First-principles data

detailed balance with unit sticking on r2SCAN+rVV10//rev-vdW-DF2 predicts that Al(CH₃CH(CH₂)CH₃)F₂* on Al-terminated RuAl(100) (remark: the same calculation in rev-vdW-DF2 missed its lab check on binding energies) has a log10 of the desorption rate constant in s⁻¹ (200 °C) of -11.6, a log10 of the desorption rate constant in s⁻¹ (300 °C) of -6.4 and a log10 of the desorption rate constant in s⁻¹ (400 °C) of -2.8.
ωB97X-D3(BJ) gives the TS of the addition channel leading to WO(NH₂NH)(OH)Cl₂ in the gas-phase reaction of WO₂Cl₂ with N₂H₄ (singlet path) a H-N distance (breaking bond) of 1.31 Å, a H-N Mayer bond order (breaking bond) of 0.40, a W-N distance (forming bond) of 2.16 Å, a W-N Mayer bond order (forming bond) of 0.95, a H-O distance (forming bond) of 1.19 Å and a H-O Mayer bond order (forming bond) of 0.51.
DFT-PBEsol gives carbon diffusing interstitially in periclase (magnesia) (path: the lowest for long-range travel, charge +4) (remark: not checked against measurements) a migration barrier of 2.50 eV, a migration volume (positive if pressure raises the barrier) of 5.0 Å³, a slope of the migration barrier with tensile biaxial strain in the (001) plane (minimum over orientations) of -282 meV/%, a slope of the migration barrier with tensile biaxial strain in the (001) plane (maximum over orientations) of 39 meV/%, a slope of the migration barrier with tensile strain under uniaxial stress along [110] (minimum over orientations) of -201 meV/% and a slope of the migration barrier with tensile strain under uniaxial stress along [110] (maximum over orientations) of 22 meV/%.
rev-vdW-DF2//r2SCAN+rVV10 predicts that the reaction O-H* + Ti(NMe2)4 → O-Ti(NMe2)3* + HNMe2 (Ti(NMe2)4 = tetrakis(dimethylamido)titanium) at a full inhibitor layer of acetic acid (bound by AcOH + OH* → C2H3O2* + H2O; 3.4 per nm²), less one molecule per cell, on amorphous SiO2 with 4.1 OH per nm² (1.45 nm² cell) (remark: not checked against measurements; one patch of a glass that a learned potential made; the separated products may be too high; the slab has a lower form) has a reaction energy (from the separated reactants to the separated products) of -0.85 eV.